First-principles data

formula	space group	system	method	calculated Eg (direct) [eV]
GaAl2As3	I-4m2	+2.4% biaxial strain in the (110) plane, other dimensions held	HSE12	2.115